Computed values

Task: estimate the r2SCAN+rVV10 result for the reaction N-H* + Zr(MeCp)2Me(OMe) → N-Zr(MeCp)2(OMe)* + CH4 (first ligand exchange) on β-Si3N4(0001) with 6.0 NH2 and 6.0 NH per nm² (1.50 nm² cell).
Answer: Hirshfeld charge of the reacting Zr atom (at the transition state) 0.96 e, Hirshfeld charge of the reacting C atom (at the transition state) -0.25 e, highest occupied level of the slab (after the step, with any gaseous product gone, relative to vacuum) -4.30 eV, lowest unoccupied level of the slab (after the step, with any gaseous product gone, relative to vacuum) -1.12 eV and change in the cell's outward dipole (after the step, with any gaseous product gone, from the surface before the step) -0.05 e Å